Calculated properties

Q: What does r2SCAN ΔSCF on r2SCAN+rVV10 geometries give for a C atom (in C5H7O2, which has no bond to the surface; bonded to O and 2 C; one of 2 alike) of reacted acetylacetone (enol) (split into C5H7O2 (with no bond to the surface) and H (on N)) on β-Si3N4(0001) with 6.0 NH2 and 6.0 NH per nm² (coverage 0.67 per nm²) (remark: its lab check passed, but had no case like this; other products may be lower)?
A: The C 1s XPS binding energy referred to the vacuum level of the surface before adsorption and calibrated to a single measured peak is 290.47 eV.

Q: What does PBEsol ΔSCF on r2SCAN+rVV10 geometries give for a C atom (in C12H15HfO; bonded to 3 H and C; one of 2 alike) of the adsorbed product of the step O-Hf(MeCp)2(OMe)* + H2O → O-Hf(MeCp)2(OH)* + MeOH (earlier: Hf(MeCp)2Me(OMe) binds at O-H and loses Me as CH4) on α-cristobalite SiO2(101) with 4.9 single silanols per nm² (coverage 0.61 per nm²) (remark: its lab check passed, but had no case like this; the product may have lower forms)?
A: The C 1s XPS binding energy referred to the vacuum level of the surface before adsorption and calibrated to a single measured peak is 290.64 eV.

Task: estimate the r2SCAN ΔSCF on r2SCAN+rVV10 geometries result for a C atom (in C5HF6O2; bonded to 3 F and C; one of 2 alike) of reacted hexafluoroacetylacetone (enol) (split into C5HF6O2 (on In and Zn) and H (on O)) on pristine am-InGaZnO4 surface (coverage = 0.86/nm2) (remark: its lab check passed, but had no case like this; one small patch, and a learned potential made the glass; other products may be lower; less sure, as electrons probably drifted into a level that the hole pulls down).
Answer: C 1s XPS binding energy referred to the vacuum level of the surface before adsorption and calibrated to a single measured peak 298.12 eV

Q: What does r2SCAN ΔSCF on r2SCAN+rVV10 geometries give for a C atom (bonded to N and 2 C; C-N 1.35 Å, C-C 1.39 to 1.41 Å) of intact adsorbed benzotriazole on Ir(111), with a quarter layer of O in fcc hollows (2×2) (coverage 0.98 per nm²) (remark: its lab check passed, but had no case like this)?
A: The C 1s binding energy (referenced to the Fermi level, calibrated to one measured line) is 285.79 eV.